We ran LAK + Landauer transport on the symmetric tilt grain boundary (1 1 12)[1-10] of C11b-type WSi2 (remark: the same calculation in r2SCAN missed its lab check on pure metals' clean boundaries; sensitive to the cell, as the crystal has few channels) and found that its specific resistance is 13.6 fΩ m², its mean electron reflection probability is 65.2 % and its Landauer conductance per area is 0.04795 ×10¹⁵ S/m².

We ran LAK + Landauer transport on the (111)/(010) interphase boundary between fcc iridium and FeB-structure TiSi (stack order bottom → top, 15:3 coincidence-lattice match, strained by at most 1.3%, twist angle 8° between consecutive crystals' close-packed rows) (remark: the same calculation in r2SCAN missed its lab check on sharp joins of pure metals; an idealized interface) and found that its specific resistance is 4.54 fΩ m², its mean electron reflection probability (incident from the lower Ir) is 92.1 %, its mean electron reflection probability (incident from the upper TiSi) is 40.3 % and its Landauer conductance per area is 0.1460 ×10¹⁵ S/m².